First-principles data

Compound  Space group  Functional  Remark  Surface energy σ [J/m^2]
Be<sub>2</sub>SnSiAs<sub>4</sub>(100)  I-4  r2SCAN meta-GGA  -  0.95
Mg<sub>2</sub>AlCr<sub>3</sub>S<sub>8</sub>(01-15)  R-3m  r2SCAN meta-GGA  may be polar  0.86